Compound & System & Method & Remark & Result \\
\hline
p(2×2)-O/Ir(111) (0.25 ML, fcc hollow) & C atom (in CH3Ga; bonded to 3 H and Ga) of reacted GaMe3 (split into CH3Ga (on Ir) and 2 × CH3 (on Ir)), adsorbate coverage of 0.98 per nm² & PBEsol ΔSCF on r²SCAN+rVV10 geometries & its lab check passed, but had no case like this; other products may be lower & C 1s core-level binding energy relative to EF (calibrated against one experimental peak) 283.79 eV \\
clean TiN(100) & surface Ti atom (bonded to 5 N, and to F of the adsorbate; 0.2 Å above the adsorbate-free surface's top heavy atom) beside the adsorbed product of the step MoF6 → MoF5* + F*, adsorbate coverage of 0.86 per nm² & r²SCAN ΔSCF on r²SCAN+rVV10 geometries & its lab check passed, but had no case like this; the program warned about the relaxation's electronic state; may be in another magnetic state; its calibration, in a metal, may not carry over; the product may have lower forms; may include a change of magnetic state & Ti 2p3/2 core-level binding energy relative to EF (calibrated against one experimental peak) 454.48 eV \\